First-principles data

crystal & system & theory & remark & integrated absorption intensity A gained per cell, as for one IR line of equal height [km/mol] \\
\hline
(101)-oriented alpha-cristobalite SiO2 with 4.9 Q3 Si-OH surface sites per nm² & gain peak (mostly the bend of OH bonded to Si and Sn) in the infrared difference spectrum (after less before, reacting groups only, field normal to the surface, 20 cm-1 line width) of the step Sn-O-H* + HfCl4 → Sn-O-HfCl3* + HCl (earlier: SnCl4 binds at O-H and loses Cl as HCl, then H2O replaces the grafted group's Cl with OH, releasing HCl (three times)), 1.6 nm² cell & r²SCAN+rVV10 & not checked against measurements; the product may have lower forms & 100 \\